Computed values

formula	symmetry	method	result
cubic Ba2AlAtO6	Fm-3m, cubic	the RPA on formation and cohesion (on r²SCAN's orbitals)	RPA energy of formation ΔEf -2.29 eV/atom; atomisation energy per atom within the random phase approximation (RPA) 4.57 eV/atom
rhombohedral Rb2K4CdP2Te	R-3m, rhombohedral	r²SCAN	mass density 2.58 g/cm³; energy relative to competing phases 14 meV/atom; E_coh 2.19 eV/atom